Calculated properties

HSE run on monoclinic Ga2O3, Li–Zn defect pair (Li_i–Zn_Ga), charge +1, spin 1/2, on the Ga site with 4 O at a mean 1.84 Å, about C1 symmetry, nucleus: Zn with 4 O at 1.85 to 2.02 Å and 1 Li at 2.27 Å, part of the defect, 1.92 Å from the atom with the most spin (remark: the isotropic part lacks core polarization) finished: ⁶⁷Zn principal hyperfine coupling constant (smallest in magnitude) = -12.8 MHz, ⁶⁷Zn HFC tensor eigenvalue of intermediate magnitude = -12.9 MHz, ⁶⁷Zn A-tensor principal value (largest by magnitude) = -16.4 MHz